DFT results

1. triclinic Sb8Se9S3 (P-1): r2SCAN+rVV10 shear modulus 14 GPa, Young's modulus 35 GPa
2. Zn2Si2As3P (C2): the study of doping limits (r2SCAN, against HSE06's band edges) n-type doping limit below the conduction-band bottom 0.32 eV, p-type doping limit above the valence-band top -0.28 eV, lower doping limit -0.28 eV
3. Ca7Sc16RhSe32 (P-1): HSEsol energy of formation -1.95 eV per atom
4. orthorhombic RhTiGe (Ima2): r2SCAN meta-GGA largest atomic moment 0.48 μB, magnetisation 0.14 T, size of the spin polarisation at Fermi level 4 %
5. monoclinic Rh2Th5 (C2/c): r2SCAN meta-GGA density 11.55 g/cm³, energy above competing phases 42 meV/atom, cohesive energy 6.34 eV/atom, states at Fermi level 1.07 per eV per atom
6. tetragonal In2CuAsTe2 (I-4m2): HSE06+D3 calculated band gap 0.79 eV
7. Cu3Au-type Pt3Mg: r2SCAN meta-GGA shear modulus 86 GPa, Young's modulus 226 GPa
8. K3InSb2 (Ibam): HSE06 with spin-orbit coupling excess of the least direct gap over the band gap by HSE06 with spin-orbit coupling 0.00 eV, narrowing of HSE06's band gap by spin-orbit coupling 0.20 eV